Calculated properties

Crystal, Space group, System, Theory, Remark, Result
HoReB₄, "Pbam, orthorhombic", -, r2SCAN, -, G 206 GPa; E 483 GPa
ZrVBi, "I4/mmm, tetragonal", nonmagnetic calculation, r2SCAN+rVV10, -, average volume per atom 21 Å³/atom
orthorhombic CaHfO3, Pnma, -, r2SCAN, -, G 101 GPa; E 253 GPa
HfNi, Pnma, "(211) surface, no spin", r2SCAN, -, surface energy γ 2.1 J/m²
B1 zinc oxide, -, Li replacing Zn, "r2SCAN, against HSE06's band edges", with a trapped carrier that spread in a larger cell, depth of the defect's deepest level from the nearer band edge 0.16 eV; acceptor CTL w.r.t. VBM 0.16 eV
Sr2CoRuO6, C2/m, -, r2SCAN, -, average volume per atom 12 Å³/atom
Ba₂SrMgTa₂O₉ (101̄4) surface, "P6₃/mmc, hexagonal", -, r2SCAN, -, E_vac − E_VBM 5.1 eV
MgCr₄Pd₅Pt₂, "P4/mmm, tetragonal", -, r2SCAN, -, bulk modulus K 157 GPa
Ca₂C₃H₃Br₄, "P3̄, trigonal", -, r2SCAN, -, E_f -1.2 eV atom⁻¹
W₂Si₃ (105) surface, "I4/mmm, tetragonal", -, r2SCAN, -, surface energy γ 1.8 J/m²
KCuZrSe₃, "Cmcm, orthorhombic", -, PBEsol, -, net magnetization 0.0 μB per atom
Fe₃Pd₅Al, "C2, monoclinic", "double counting: fixed, kelvin: 600", r2SCAN+DMFT at 600 K with a fixed double counting, -, magnetic-ion contribution to the states at the poorer edge of the DMFT gap (0 if there is no gap or a wide band sets it) 0.00 %
RbHf₈Nb₃N₁₂, "P6̄m2, hexagonal", -, r2SCAN, -, relative area of the most exposed facet family in the Wulff construction 83 %; elongation of the equilibrium crystal shape 1; ECS sphericity 0.45
bismuth dioxide, "C2/c, monoclinic", -, r2SCAN, -, ρ 9.35 g/cm3; energy above the lowest-energy combination of other phases 48 meV per atom; energy of cohesion 3.71 eV atom⁻¹
alpha-mercuric iodide (001) surface, "P4₂/nmc, tetragonal", -, r2SCAN+rVV10, -, surface energy γ 0.1 J/m²
LiAlSn₂F₁₂, "R3̄, rhombohedral", -, r2SCAN, -, average volume per atom 12 Å³/atom